formula; case; method; remark; 0 K thermochemical threshold energy [eV]
the gas-phase ion-pair formation e⁻ + MgBr2 → MgBr⁺ + Br⁻ + e⁻; -; B2GP-PLYP-D3(BJ)//ωB97X-D3(BJ); not checked against measurements; 8.44
gas-phase dissociative electron attachment e⁻ + ZrCl2(OMe) → ZrCl2⁻ + OCH3; -; r²SCAN-D4//ωB97X-D3(BJ); not checked against measurements; 3.76
the gas-phase ion-pair formation e⁻ + BiS → Bi⁺ + S⁻ + e⁻; -; B2GP-PLYP-D3(BJ)//ωB97X-D3(BJ); "not checked against measurements; an atom's spin-orbit lowering may be too small"; 8.49
gas-phase ion-pair dissociation e⁻ + S₃ → S₂⁺ + S⁻ + e⁻; parent molecule: trisulfur; B2GP-PLYP-D3(BJ)//ωB97X-D3(BJ); not checked against measurements; 9.86
dissociative electron attachment to gas-phase SnFCl₂ yielding Cl⁻ and SnFCl; -; CCSD(T)//ωB97X-D3(BJ); not checked against measurements; -1.88
gas-phase ion-pair dissociation e⁻ + SnFCl → SnF⁺ + Cl⁻ + e⁻; -; PBE0-D3(BJ)//ωB97X-D3(BJ); not checked against measurements; 7.79
CF₃OCF₂⁻ formation by electron attachment to gas-phase CF₃OCHF₂ with loss of a neutral hydrogen atom; parent molecule: difluoromethyl trifluoromethyl ether; CCSD(T)//ωB97X-D3(BJ); not checked against measurements; 2.21
the gas-phase dissociative ionization e⁻ + SiH3(NC4H8) → SiH3⁺ + NC4H8 + 2 e⁻; ligand: pyrrolidino; CCSD(T)//ωB97X-D3(BJ); not checked against measurements; 11.89
gas-phase dissociative electron attachment e⁻ + GeCl3(NMe2) → GeCl2(NMe2) + Cl⁻; -; ωB97M-V//ωB97X-D3(BJ); not checked against measurements; 0.20
gas-phase dissociative electron attachment e⁻ + PCl2(OtBu) → PCl(OtBu)⁻ + Cl; -; PBE0-D3(BJ)//ωB97X-D3(BJ); not checked against measurements; 2.47
gas-phase ion-pair formation e⁻ + CF3C≡CF → CF3⁺ + C2F⁻ + e⁻; parent molecule: tetrafluoropropyne; B2GP-PLYP-D3(BJ)//ωB97X-D3(BJ); not checked against measurements; 11.25
gas-phase reaction e + ZrOBr₂ → ZrBr₂ + O⁺ + 2e; -; CCSD(T)//ωB97X-D3(BJ); "not checked against measurements; a large triples correction"; 21.23
gas-phase ion-pair dissociation e⁻ + TeBr₂ → TeBr⁺ + Br⁻ + e⁻; -; r²SCAN-D4//ωB97X-D3(BJ); not checked against measurements; 7.36
gas-phase reaction e + C₆F₁₄ → CF₃CF₂CFCF₂CF₂CF₃ + F⁺ + 2e; parent molecule: perfluorohexane; r²SCAN-D4//ωB97X-D3(BJ); -; 22.18
the gas-phase dissociative electron attachment e⁻ + WF5(SMe) → WF5⁻ + SMe; -; ωB97M-V//ωB97X-D3(BJ); "not checked against measurements; far from the other functionals"; -0.22
gas-phase dissociative ionization e⁻ + Mo(NMe2) → Mo + NMe2⁺ + 2 e⁻; -; PBE0-D3(BJ)//ωB97X-D3(BJ); "not checked against measurements; a ground state's spin is unsure; the ion is taken intact, though it has a lower isomer"; 10.80
ZrH₂⁻ formation by electron attachment to gas-phase ZrH₃ with loss of a neutral hydrogen atom; -; ωB97M-V//ωB97X-D3(BJ); not checked against measurements; 2.42
the gas-phase dissociative ionization e⁻ + Ti(GeH3)Cl3 → Ti(GeH3)Cl2 + Cl⁺ + 2 e⁻; -; r²SCAN-D4//ωB97X-D3(BJ); not checked against measurements; 17.52
CrO₂(NH₂)⁻ formation by electron attachment to gas-phase CrO₂Cl(NH₂) with loss of a neutral chlorine atom; -; B2GP-PLYP-D3(BJ)//ωB97X-D3(BJ); "not checked against measurements; the double hybrid and the other functionals disagree"; 2.63
gas-phase dissociative ionization e⁻ + SiMe2(OSiMe3) → SiMe2 + OSiMe3⁺ (rearranged) + 2 e⁻; -; CCSD(T)//ωB97X-D3(BJ); not checked against measurements; 10.62
IrO₂Cl⁻ formation by electron attachment to gas-phase IrO₂Cl₂ with loss of a neutral chlorine atom; -; B2GP-PLYP-D3(BJ)//ωB97X-D3(BJ); "not checked against measurements; spin-contaminated"; -1.47
gas-phase ion-pair formation e⁻ + As(OEt)3 → As(OEt)2⁺ + OEt⁻ + e⁻; -; ωB97M-V//ωB97X-D3(BJ); not checked against measurements; 8.44
gas-phase DI channel e⁻ + MoHCl₃ → 2e⁻ + MoHCl₂⁺ + Cl; -; r²SCAN-D4//ωB97X-D3(BJ); not checked against measurements; 12.71
I⁻ + Sc channel in DEA to gaseous ScI; -; ωB97M-V//ωB97X-D3(BJ); "not checked against measurements; a ground state's spin is unsure"; -0.04
the gas-phase dissociative electron attachment e⁻ + GeH2(NH3) → GeH(NH3)⁻ (as loosely held pieces) + H; -; ωB97M-V//ωB97X-D3(BJ); not checked against measurements; 2.51
the gas-phase dissociative ionization e⁻ + InCl3 → InCl2⁺ + Cl + 2 e⁻; -; r²SCAN-D4//ωB97X-D3(BJ); not checked against measurements; 11.84
gas-phase ion-pair dissociation e⁻ + OsO₂F → OsO₂⁺ + F⁻ + e⁻; -; B2GP-PLYP-D3(BJ)//ωB97X-D3(BJ); not checked against measurements; 11.47
the gas-phase dissociative electron attachment e⁻ + CH2Cl → CH2 + Cl⁻; -; ωB97M-V//ωB97X-D3(BJ); not checked against measurements; 0.52
the gas-phase ion-pair formation e⁻ + SiO → Si⁺ + O⁻ + e⁻; -; ωB97M-V//ωB97X-D3(BJ); not checked against measurements; 14.68
gas-phase dissociative ionization e⁻ + SiH3(iPr) → SiH3 + iPr⁺ + 2 e⁻; -; PBE0-D3(BJ)//ωB97X-D3(BJ); not checked against measurements; 10.61
the gas-phase ion-pair formation e⁻ + RhCp → Rh⁺ + Cp⁻ + e⁻; -; PBE0-D3(BJ)//ωB97X-D3(BJ); "not checked against measurements; an atom's spin-orbit lowering may be too small"; 8.87
the gas-phase dissociative electron attachment e⁻ + WH2Cl3 → WHCl3 + H⁻; -; B2GP-PLYP-D3(BJ)//ωB97X-D3(BJ); "not checked against measurements; a structure keeps a stray imaginary mode"; 1.65